MgReSbBi (#139), under 2 GPa pressure
functional: WC
density of electronic states g(E) within roughly 0.2 eV on either side of the Fermi level: 0.778 states/eV per atom